Computed values

Q: What does LAK on r2SCAN geometries give for an O atom (bonded to 3 In and 1 Zn; 3.52 Å from the defect) at interstitial H (charge -1; as a hydroxyl; nearest metals In at 2.3 Å, Ga at 2.5 Å, In at 2.5 Å, Ga at 2.8 Å and Zn at 3.0 Å) in amorphous InGaZnO4 generated with a cooling rate of 3 K/ps (remark: such values missed their lab check; a learned potential made the glass; metals trap two of the electrons, and in HSE06 such forms are almost never as stable as charge +1)?
A: The ¹⁷O NMR quadrupolar coupling parameter C_Q is -2.45 MHz.